| Compound | Space group | System | Method | Remark | Result |
|---|---|---|---|---|---|
| lithium lead bromide Li2PbBr4 | C2/m | - | LAK | doubtful: it includes the strain energy of another functional's geometry | E_form -1.6 eV per atom |
| Al1 As1 In2 P2 | P3m1 | -1.5% (0001) biaxial strain | GFN1-xTB (tight binding) | - | average volume per atom 24 Å³/atom |